Computed values

HSE06 hybrid DFT run on tetragonal GeO2, Pt substitutional on Ge, charge +1, spin 1/2, about D2h symmetry, nucleus: Pt with 6 O at 1.91 to 1.95 Å, part of the defect and with the most spin (remark: transition-metal guests' couplings missed their lab check; the orbital term is left out, and may be large) finished: axial ¹⁹⁵Pt hyperfine coupling b (A∥ = a + 2b) = -203 MHz